crystal & space group & system & theory & result & measured \\
\hline
orthorhombic TiSiO$_4$ & Cmmm & - & HSEsol & calculated band gap 2.6 eV & - \\
hexagonal AlHfN$_2$F(11$\bar{2}$0) surface & P$\bar{6}$m2 & 11.6 Å film & DFT (PBE) & mean nearest-neighbor separation 1.876 Å; extent of the slab's atomic coordinates along the surface normal 12.78 Å; minimum distance between any two atoms 1.738 Å & - \\
ZrNi & - & (010)-oriented film, about 10 Å thick, with Hf for the outermost Zr & DFT (PBEsol) & work function 3.9 eV & - \\
rutile SnO$_2$(001) surface & P4$_2$/mnm & 8.0 Å film & HSE06@PBE & ionization potential (IP) 7.9 eV & SnO2 (P42/mnm): ionisation energy 7.9 eV \\